DFT results

A 2D sheet of ZrSnS$_2$Se$_2$ (uniaxial Δa/a$_0$ = -2%, with a the shortest lattice vector) was studied in optB88-vdW (remark: doubtful), where its work function equals 6.0 eV.